Simulation summary

a C dangling bond (backed by three Si) with added F near the interface of SiO2 on the polar faces of 4H-SiC (model 2), 1.0 Å into the 4H-SiC from interface 2, the C face, (000-1), of 4H-SiC against SiO2 / HSE06 hybrid DFT (remark: one site in one model; the site was built around H, so may be tight; a lower structure may be missing; not checked against measurements) / ΔEr for passivation at EF = (Ec + Ev)/2 of 4H-SiC (atoms exchanged with F2 molecules, negative = exothermic) -2.69 eV / ΔE_pass for HF → 1/2 H2 passivation (exothermic < 0), EF at midgap of 4H-SiC 0.21 eV
O-deficient site (V_O) with 2 F added, close to the a-HfO2/a-InGaZnO4 interface, 2.0 Å into the amorphous InGaZnO4 from interface 2 / HSE06 hybrid DFT (remark: one site in one model; a nearby site is lower; a lower state of another sort isn't counted; a lower structure may be missing; the defect moves or rebonds away from this site; not checked against measurements) / reaction energy for defect passivation using F2 molecules as source or sink of atoms, Fermi level at the middle of the amorphous InGaZnO4 band gap (exothermic negative) -5.01 eV / passivation reaction energy (negative if exothermic) from 2 HF, releasing H2, Fermi level at mid-gap of amorphous InGaZnO4 0.80 eV